With r2SCAN meta-GGA, we obtain for C4FeTb2 [Ibam, orthorhombic] an electrons per atom (filled shells, Tb 5d) of 1.9, a band centre from the Fermi level (filled shells, Tb 5d) of -3.70 eV, an electrons per atom (filled shells, Fe 3d) of 6.8, a band centre from the Fermi level (filled shells, Fe 3d) of -2.07 eV, an electrons per atom (filled shells, C 2p) of 3.2 and a band centre from the Fermi level (filled shells, C 2p) of -4.70 eV.